crystal & space group & theory & result \\
\hline
CaCuGa & C2/m, No. 12 & r2SCAN & copper 3d occupation number per atom 9.8; Cu 3d-band center vs. E_F (occupied states) -3.00 eV; gallium 4s occupation number per atom 1.4; Ga 4s-band center vs. E_F (occupied states) -6.19 eV; gallium 4p occupation number per atom 2.9; Ga 4p-band center vs. E_F (occupied states) -2.22 eV \\
C6H22B10Ge2 & P2/c, No. 13 & r²SCAN+rVV10 & carbon 2p occupation number per atom 3.4; centre of gravity of the occupied C 2p states with respect to the top of the valence band -3.76 eV; hydrogen 1s occupation number per atom 0.8; centre of gravity of the occupied H 1s states with respect to the top of the valence band -4.00 eV \\
AuSn2Bi & Cmcm, No. 63 & r²SCAN+rVV10 & bismuth 6s occupation number per atom 1.8; Bi 6s-band center vs. E_F (occupied states) -10.90 eV; bismuth 6p occupation number per atom 3.1; Bi 6p-band center vs. E_F (occupied states) -2.63 eV \\
Au8Zn5Ga & I-4, No. 82 & r2SCAN & gallium 4p occupation number per atom 2.5; Ga 4p-band center vs. E_F (occupied states) -3.92 eV \\
Ho2O3 & C2/m, No. 12 & r2SCAN & holmium 5d occupation number per atom 1.2; centre of gravity of the occupied Ho 5d states with respect to the top of the valence band -2.21 eV; oxygen 2p occupation number per atom 4.9; centre of gravity of the occupied O 2p states with respect to the top of the valence band -1.57 eV \\
C13H28N2O13 & P1 & r²SCAN+rVV10 & carbon 2p occupation number per atom 2.5; centre of gravity of the occupied C 2p states with respect to the top of the valence band -5.51 eV; hydrogen 1s occupation number per atom 0.6; centre of gravity of the occupied H 1s states with respect to the top of the valence band -5.72 eV; oxygen 2p occupation number per atom 4.7; centre of gravity of the occupied O 2p states with respect to the top of the valence band -3.61 eV \\
MnNi3Rh4 & Pmma, No. 51 & r2SCAN & manganese 3d occupation number per atom 5.5; Mn 3d-band center vs. E_F (occupied states) -2.92 eV; nickel 3d occupation number per atom 8.7; Ni 3d-band center vs. E_F (occupied states) -2.17 eV; rhodium 4d occupation number per atom 8.3; Rh 4d-band center vs. E_F (occupied states) -2.91 eV \\
ScHfCu2Sn2 & P3m1, No. 156 & r2SCAN & tin 5s occupation number per atom 1.4; Sn 5s-band center vs. E_F (occupied states) -8.51 eV; tin 5p occupation number per atom 3.3; Sn 5p-band center vs. E_F (occupied states) -3.39 eV \\
C7H6N6O6 & P-1, No. 2 & r²SCAN+rVV10 & nitrogen 2p occupation number per atom 2.9; centre of gravity of the occupied N 2p states with respect to the top of the valence band -5.96 eV \\
GdCd4O(BO3)3 & Cm & r2SCAN & boron 2p occupation number per atom 1.1; centre of gravity of the occupied B 2p states with respect to the top of the valence band -4.57 eV; oxygen 2p occupation number per atom 5.1; centre of gravity of the occupied O 2p states with respect to the top of the valence band -2.79 eV \\
CoRh3As4 & Pm, No. 6 & r2SCAN & arsenic 4p occupation number per atom 3.4; As 4p-band center vs. E_F (occupied states) -4.84 eV \\
RhPtIn4 & P4/mmm, No. 123 & r2SCAN & indium 5p occupation number per atom 1.9; In 5p-band center vs. E_F (occupied states) -3.44 eV \\